Simulation summary

When ordered Hf₀.₅Ti₀.₅TaN₂ [No. 25] (superlattice with a 1 + 1 repeat) is calculated with DFT-PBEsol (remark: doubtful: it includes the strain energy of another functional's geometry), the E_form is -1.54 eV atom⁻¹.

We ran PET-OMat-S (machine-learned potential) on HfZrNbN₃ [No. 156] and found that its E_form is -1.54 eV atom⁻¹.